Calculations on KB<sub>2</sub>BiO<sub>6</sub> (space group R-3) with SevenNet-0 (machine-learned potential) yield a formation energy per atom of -1.86 eV atom⁻¹.
With LDA, we obtain for Al<sub>4</sub>InNAs<sub>4</sub> (space group Imm2) (lattice fixed to that of GaAl<sub>4</sub>NAs<sub>4</sub>) a calculated E<sub>g</sub> (direct) of 0.379 eV.
Calculations on Al<sub>4</sub>Co<sub>3</sub>Pt (space group P4/mmm) (-0.75% [110] uniaxial strain) with r²SCAN yield a lattice constant a of 2.791 Å, a lattice constant c of 12.31 Å, a D<sub>calc</sub> of 8.303 g/cm3, a mean NN distance of 2.470 Å, a minimum distance from Pt to its nearest neighbors of 2.676 Å and a d<sub>max</sub> from Pt to its first coordination shell of 2.791 Å.
With r²SCAN, we obtain for MnPt3 (space group P63/mmc) a bulk modulus B of 220 GPa.
With r²SCAN+D3(BJ), we obtain for Ba<sub>4</sub>N<sub>2</sub>HCl (space group R-3m) a calculated E<sub>g</sub> (direct) of 1.377 eV.
Calculations on ZnCdMg<sub>2</sub>S<sub>4</sub> (space group P3m1) ((0001) biaxial strain, ε<sub>∥</sub> = +2.4%, ε<sub>⊥</sub> = 0) with LDA yield a harmonic mean of the directional hole effective masses of 0.629 m0.
With MACE-MPA-0 (machine-learned potential), we obtain for W6PtAl (space group Pm-3) an average volume per atom of 15.7 Å3/atom.
With rMS-RPBEl, we obtain for Xe (space group Im-3m) (remark: doubtful) a harmonic mean of the directional hole effective masses of 2.342 m0.